Simulation summary

| Formula | Symmetry | System | Functional | Remark | Result |
|---|---|---|---|---|---|
| BaPtO3 | P6322 | - | HSE06 hybrid DFT | - | theoretical direct band gap 3.928 eV; hole effective mass (harmonic mean over directions) 1.944 m0 |
| Si3Ge6C | R3m | - | PET-OMAD-S (machine-learned potential) | - | elastic constant C44 40.51 GPa; Voigt-Reuss-Hill Poisson ratio ν_VRH 0.265; Vickers hardness (empirical model) 6.785 GPa; longitudinal sound velocity vl (polycrystalline) 5.586 km/s; transverse sound velocity vt of the polycrystalline aggregate 3.157 km/s; elastic-constant Debye temperature TD 387.8 K |
| VCo | Pm-3m | uniaxially strained by -1.5% along [111] | v2-sregTM | - | density of states within about 0.2 eV of the Fermi energy 0.677 states/eV per atom; mean Fermi speed 3.012 10⁵ m/s; spin polarisation near the Fermi level 65.28 %; maximum spin magnetic moment on a single atom 1.325 Bohr magnetons |
| Au7Zn2 | P-31m | in the unit cell of Au7Ni2 | DFT-LDA | - | theoretical E_gap 0.00 eV |
| LiRhS2 | R-3m | - | DFT-LDA | - | formation energy from the elements -1.06 eV atom⁻¹ |
| LiAg2VS3Se | Cm | - | PET-OMAD-S (machine-learned potential) | - | V/N 25.7 Å³ per atom |
| Si4CSn2Ge | P1 | - | optB88-vdW | - | density of states within about 0.4 eV of the Fermi energy 0.278 states/eV per atom |
| Ti5ZnSi2 | I4/mmm | - | DFT (PBEsol) | - | formation energy from the elements -0.38 eV atom⁻¹ |
| TiNb3C4 | Pmm2 | - | DFT (PBEsol) | - | V/N 11.6 Å³ per atom |
| Co2Sn3 | P-4c2 | under biaxial strain of -2% in the (001) plane | DFT (PBEsol) | doubtful | spin polarisation near the Fermi level -4.71 %; maximum spin magnetic moment on a single atom 0.322 Bohr magnetons; E_strain 9.702 meV per atom |
| TiMnPtAl | F-43m | - | PET-OMat-S (machine-learned potential) | - | bulk modulus B0 191 GPa |
| Nb3Ti2Mo2 | R-3m | - | DFT (PBEsol) | - | density of states within about 0.2 eV of the Fermi energy 1.154 states/eV per atom |
| CsKOsO4 | I-4 | - | BLYP | - | V/N 27.5 Å³ per atom |
| VAlO3 | P63/mmc | - | DFT (PBEsol) | - | density of states within about 0.2 eV of the Fermi energy 0.884 states/eV per atom; spin polarisation near the Fermi level 100 %; maximum spin magnetic moment on a single atom 1.851 Bohr magnetons |
| Mg2TaPt4Si3 | P-4m2 | - | r2SCAN meta-GGA | - | V/N 16.9 Å³ per atom |
| HfS5 | Cmcm | - | rev-vdW-DF2 | - | theoretical E_gap 0.00 eV |